{"formula": "hydroxylated bixbyite Y2O3(111), with 3.1 bridging OH per nm²", "case": "surface Y atom (bonded to 6 O; 1.6 Å below the surface's top heavy atom; one of 13 alike)", "xc": "r2SCAN ΔSCF on r2SCAN+rVV10 geometries", "remark": "its lab check passed, but had no case like this; its calibration, in a metal, may not carry over; less sure for a transition metal in a compound", "Y 3d5/2 core ionization energy (vacuum-level reference, calibrated using one measured peak) [eV]": 160.32}